Simulation summary

Task: estimate the PBE result for AuMgBa (P$\bar{6}$2m, no. 189).
Answer: calculated band gap 0.00 eV